DFT results

| Compound | Space group | System | Functional | Remark | Result |
|---|---|---|---|---|---|
| ordered Hf0.5Zr0.5O2 | Pc | Sr_Hf, μ_tot(q = +2) = 2 μB, μ_tot(q = +1) = 1 μB | r2SCAN | the same atoms are lower as another defect; from an extrapolated curve; such values missed their lab check | relaxation energy (charge +2, from the geometry of charge +1) 0.86 eV; Huang Rhys factor (charge +2, from the geometry of charge +1) 27 |
| Nb4N3 | I4/mmm | Cl bound to the N vacancy, energetically most favorable N site | RPBE on rescaled r2SCAN geometries | not checked against measurements; includes the vacancy's move to another kind of site | log10 of the vacancies per host atom needed to trap half of the Cl (100 °C) -11.6; log10 of the vacancies per host atom needed to trap half of the Cl (400 °C) -6.6; log10 of the vacancies per host atom needed to trap half of the Cl (800 °C) -4.3 |
| SiMe3(NMe2) adsorbed on α-cristobalite SiO2(101) with 4.9 NH2 per nm² | - | coverage 0.61 per nm², intact | ωB97M-V//r2SCAN+rVV10 | not checked against measurements; the surface is metastable, as it has a lower form | adsorption energy (negative if bound) -0.68 eV |
| first TS in the Si-N bond-breaking reaction of H2PO4⁻(aq) with the SiCN model cluster Si(CH3)2(NH2)-NHSiH3 | - | 3 further explicit waters, etchant at 1 mol/L, associative path; at this point: Si-O forms | B3LYP-D4/C-PCM | - | Si-N distance (bond to the leaving group) 1.713 Å; magnitude of the imaginary frequency 47 cm-1; Si-O distance (forming bond) 2.669 Å; angle between the forming bond and the bond to the leaving group 81 degrees |
| reaction Ru(cymene)(tmm)* + O* → Ru(cyclo[C(C(CH3)2)CHCHC(CH3)CHCH])(tmm)* + OH* on Ru(0001) precovered with 7.5 O per nm² | - | 1.59 nm² cell, cymene: p-cymene, tmm: trimethylenemethane | RPBE//rev-vdW-DF2 | the clean surface's cell may differ in width; the clean surface's value is doubtful | energy of the transition state less that on the clean surface, both relative to the gas -0.76 eV |
| 3C-SiC | F-43m | C on Si's site next to interstitial H, 3C polytype, charge 0, C3v symmetry, local vibrational mode: the 2nd highest of 5, a bend or wag of H across its bond to C, 2-fold degenerate | PBEsol at r2SCAN's lattice | may lie within the host's longitudinal optical band | harmonic wavenumber 964 cm-1 |
| amorphous InGaZnO4 with 6.9 OH/nm² | - | band of the skeletal bend at Si bonded to Cl, two O and Si (mixed with the symmetric Si-Cl stretch of Cl bonded to Si; one mode per cell) at the reacting site after the step O-Si(SiCl3)Cl2* + H2O → O-Si(SiCl3)Cl(OH)* + HCl (earlier: Si2Cl6 binds at O-H and loses Cl as HCl; SiCl3 = trichlorosilyl), supercell cross-section 1.2 nm² | PBEsol | not checked against measurements; one small patch, and a learned potential made the glass; another conformer than in r2SCAN+rVV10; the product may have lower forms | infrared intensity (per cell, field normal to the surface) 13 km/mol |
| CH2CH2I adsorbed on Ir(111) precovered with 1.9 (MeCp) per nm² | - | 1.61 nm² cell | optB88-vdW//rev-vdW-DF2 | the same calculation in rev-vdW-DF2 missed its lab check on clean surfaces; the clean surface's cell may differ in width | change in adsorption energy from the clean surface (positive if weaker) 0.21 eV |
| clean AlN(10-10) surface | - | N atom (in C8H24N4Ta; bonded to 2 C and Ta, and to Al of the surface; one of 2 alike) of reacted Ta(NMe2)5 (split into C8H24N4Ta (on Al and N) and C2H6N (on Al)), adsorbed at a surface density of 0.59 × 10¹⁴ per cm² | HSE06 ΔSCF on r2SCAN+rVV10 geometries | its lab check passed, but had no case like this; other products may be lower | core-level N 1s binding energy (from the vacuum level of the adsorbate-free surface, calibrated to one measured line) 404.25 eV; core-level N 1s binding-energy shift (relative to the substrate's own line) 3.13 eV |
| reaction 3 MoO2Br2(g) + 2 Si2H6(g) → Mo(s) + 2 MoOBr3(g) + 4 SiO(g) + 6 H2(g) | - | - | r2SCAN+rVV10//rev-vdW-DF2 | this method missed its lab check, putting depositions too far uphill | electronic reaction energy 6.63 eV; reaction free energy with each gas at 1 bar (200 °C) 1.93 eV; reaction free energy with each gas at 1 bar (300 °C) 1.03 eV; reaction free energy with each gas at 1 bar (400 °C) 0.13 eV |
| monoclinic zirconium dioxide | - | Bi_Zr, charge 0, spin 1/2, about C1 symmetry, nucleus: O with 2 Zr at 2.05 to 2.14 Å and 1 Bi at 2.13 Å, 2.13 Å from the atom with the most spin | r2SCAN on HSE06 geometries | this charge is never the stable one | quadrupole coupling eQVzz/h of ¹⁷O -3.93 MHz; net spin on the atom (in its Voronoi cell) 0.104 electrons |
| the reaction Ni(EtCp)2(g) + 14 NH3(g) → Ni(s) + 14 HCN(g) + 23 H2(g) | - | - | rev-vdW-DF2 | this method missed its lab check, putting depositions too far uphill | electronic reaction energy 29.83 eV; reaction free energy with each gas at 1 bar (200 °C) 10.54 eV; reaction free energy with each gas at 1 bar (300 °C) 7.63 eV; reaction free energy with each gas at 1 bar (400 °C) 4.66 eV |